Calculated properties

Calculations on the recoil ejection of F from the surface of initially bare amorphous InGaZnO4, then modified (added HF: 1.7 per nm²) (kick along the outward normal to the F atom, which has 1 F-Ga bond to the surface and lies 0.36 Å below the highest atom, 1.16 nm² cell at 0 K) with r²SCAN molecular dynamics (remark: not checked against measurements; a learned potential made the glass) yield an estimated residual outward kinetic energy of F after escape, for a recoil energy of 6.48 eV of 0.18 eV and an estimated residual outward kinetic energy of F after escape, for a recoil energy of 8.2 eV of 2.13 eV.
Calculations on the reaction H2O* → OH* + H* on Al-terminated NiAl(100) with r²SCAN+rVV10//rev-vdW-DF2 (remark: not checked against measurements) yield a reaction energy with each species adsorbed separately of -1.61 eV.
Calculations on the reaction Sc* + F* + SiBr4(g) → ScBr* + SiFBr3(g) at a top Sc atom (originally bonded to 6 F) on six-coordinated surface site of ScF3(100) (cell area 1.62 nm²) with rev-vdW-DF2//r²SCAN+rVV10 (remark: not checked against measurements) yield a ΔE_uptake of the ligand of -0.40 eV.
With RPBE//r²SCAN+rVV10, we obtain for the etch step *TaF3 + *F → TaF4(g) (the Ta is an adatom, and takes F from the terrace) on Ta(110) with 3.3 F/nm² on the terrace (cell area 1.23 nm²) (remark: not checked against measurements; a lower path may exist; its electronic state is in doubt) a forward activation energy, relative to the initial state (IS) of 0.60 eV.
With HSE06, we obtain for Si on Ga's site next to a vacancy of Ga in wurtzite GaN (P63mc) (net spin 1 μB at charge -1 and 0 μB at charge -2) (remark: such energies were too low in their lab check) an Eem^vert (e⁻ capture, initial q = -1) of 0.68 eV, an E_opt (vertical), electron photoionization to the conduction band from charge -2 of 1.90 eV, a vertical photoluminescence energy for hole capture at charge -2 of 1.31 eV and a vertical photoionization energy for hole emission from charge state -1 of 2.53 eV.
Calculations on an interstitial H atom (H_i) in sphalerite zinc telluride (charge -1, C2v symmetry, local vibrational mode: the highest of 4, an asymmetric Zn-H-Zn stretch) with RPBE at r²SCAN's lattice yield a harmonic frequency calculated in the 64-atom host supercell with one k-point of 1307 cm^-1.
With rev-vdW-DF2, we obtain for the band of the antisymmetric Si-Cl stretch of Cl bonded to Si (one mode per cell) at the reacting site after the step N-H* + SiHCl3 → N-SiHCl2* + HCl on (0001) face of beta-Si3N4 carrying 6.0 NH2 sites and 6.0 NH sites per nm² (simulation cell of 1.5 nm²) (remark: the product may have lower forms) an avg. bond length (stretching bonds) of 2.075 angstrom.
With PBEsol ΔSCF on r²SCAN+rVV10 geometries, we obtain for a surface Ta atom (bonded to 5 N, and to I of the adsorbate; 0.6 Å below the adsorbate-free surface's top heavy atom; one of 4 alike) beside reacted SiI4 (split into I2Si (on Ta) and 2 × I (on Ta)) on clean cubic TaN(100) in a distorted geometry (surface coverage 0.65 nm⁻²) (remark: its lab check passed, but had no case like this; the thin slab distorts; the surface is metastable, as it has a lower form; the slab is probably too thin, so it may be 0.4 eV off; other products may be lower) a Ta 4f7/2 relative binding energy (substrate line set to zero) of -0.11 eV.
With HSE06 at r²SCAN's lattice, we obtain for a N–N defect pair (N_O–N_O) in rhombohedral lanthanum aluminate (q = +2, point group C1) a N–N bond length at the defect of 1.270 angstrom.
With DD-RSH-CAM, we obtain for an interstitial Si atom (Si_i) in Al2SbAs (P-4m2) (atomically ordered alloy) (remark: a further charge may be stable; a lower state may be missing; this method missed its lab check) a highest stable defect charge state of 2 e and a q_min (lowest stable charge state) of 0.00 e.
With r2SCAN, we obtain for a H–Se defect pair (H_i–Se_S) in 2H-molybdenum disulfide (2H polytype, at the measured lattice, charge -1, Cs symmetry, local vibrational mode: the 2nd highest of 3, a bend or wag of H across its bond to S) a ν_harm of 769 cm^-1, a wavenumber ν̃ in the harmonic approximation for ²H on the defect's H site of 552 cm^-1 and a harmonic frequency with ³⁴S substituted for ³²S at a site 1.44 Å from the defect's H of 769 cm^-1.
With DLPNO-CCSD(T)/CBS//B3LYP-D4 plus ωB97M-V/SMD solvation, we obtain for the reaction of OH⁻ with the SiGe oxide model cluster Ge(OH)3-OSiH3 in water that breaks the Ge–O bond (no added explicit water, 1 mol L⁻¹ etchant, associative reaction path) (remark: this method missed its lab check; with so few waters the barrier may be far off) a ΔG‡(25 °C, largest rise from reactants or any earlier minimum) of 50.2 kJ mol⁻¹ and a decadic logarithm of the Eyring–Polanyi rate per bond in s⁻¹ at 25 °C with etchant at 1 mol dm⁻³ of 4.0.